solid Al(PMe3)Cl3, molecular crystal, sp. gr. P21/m, Z(primitive) = 2 by rev-vdW-DF2 (remark: this method missed its lab check on differences between like compounds; this functional's sublimation energies depend on the pseudopotentials) => electronic sublimation energy (no vibrational corrections) 108.5 kJ/mol, ΔH_sub(298 K) 103.7 kJ/mol, ΔE (crystal → unrelaxed gas-phase molecules) 124.7 kJ/mol, negative of the monomer deformation energy in the crystal (−E_def) -16.2 kJ/mol
monoclinic hafnium oxide, Ti interstitial (Ti_i), charge +1, spin 1/2, about Ci symmetry, nucleus: Hf with 7 O at 2.05 to 2.24 Å, 2.96 Å from the atom with the most spin, mean of 2 alike by DD-PBE0 on HSE06 geometries (remark: hardly checked against measurements for such a metal; the isotropic part lacks core polarization) => isotropic hyperfine coupling constant of ¹⁷⁷Hf -7.13 MHz, dipolar ¹⁷⁷Hf hyperfine coupling constant T (A∥ = a_iso + 2T) 1.29 MHz
*MoO(NH2)Cl4 → *MoO(HCl)(NH)Cl3 on β-Mo2N(001) (Mo/N termination) by harmonic transition-state theory on RPBE//rev-vdW-DF2 => log10(k_f/s⁻¹) at 200 °C -4.0, log10(k_f/s⁻¹) at 300 °C -0.9, log10(k_f/s⁻¹) at 400 °C 1.3, 300 °C reverse rate constant, log10(k/s⁻¹) 0.8
(101) surface of α-cristobalite SiO2 with a single-silanol density of 4.9 nm⁻², C atom (in C7H5O2Ru; bonded to O and Ru; one of 2 alike) of the adsorbed product of the step O-H* + RuCpEt(CO)2 → O-Ru(C5H5)(CO)2* + C2H6, areal coverage of 0.61 per square nanometer by PBEsol ΔSCF on r2SCAN+rVV10 geometries (remark: not checked against measurements; the product may have lower forms) => core-level C 1s binding-energy shift (relative to C bonded to O and Ru in gaseous RuCpEt(CO)2) 0.74 eV
Si30C10O55H30 supercell representing OSG (SiCOH) with 1 terminal methyl per 3 Si, reaction Si-O + H2 → Si-H + H-O of one molecule with one Si-O bond, attack at the Si of one SiO4 unit, 1.61 Å bond taken as typical, leaving O shared by 2 Si with a bridging angle of 132° by PBE0-D3(BJ) on r2SCAN+rVV10 geometries (remark: not checked against measurements; the glass is a bond-switching model) => energy of the molecular precursor state relative to the gas-phase molecule plus the empty glass -0.13 eV
monoclinic zirconia [P21/c], substitutional Al on the Zr site (Al_Zr), total magnetic moment 1 μB for q = 0 and 0 μB for q = -1 by DD-r2SCAN (remark: the same atoms are lower as another defect; such values missed their lab check) => photon energy of vertical emission on electron capture at charge 0, if radiative 3.14 eV
gas-phase dissociative electron attachment e⁻ + Si(NH2)(NMe2)3 → Si(NMe2)3⁻ + NH2 by ωB97M-V//ωB97X-D3(BJ) (remark: not checked against measurements) => thermochemical threshold at 0 K 3.70 eV
homogeneous gas reaction in which IrF6 and SiCl4 swap ligands to yield IrClF5 and SiCl3F by transition-state theory with Eckart tunneling on ωB97M-V//ωB97X-D3(BJ) (remark: not checked against measurements; strong spin-orbit coupling is left out) => decadic logarithm of the fraction of reactive collisions in the infinite-pressure limit at 100 °C -18.2, decadic logarithm of the fraction of reactive collisions in the infinite-pressure limit at 200 °C -15.2, decadic logarithm of the fraction of reactive collisions in the infinite-pressure limit at 300 °C -13.2, decadic logarithm of the fraction of reactive collisions in the infinite-pressure limit at 400 °C -11.7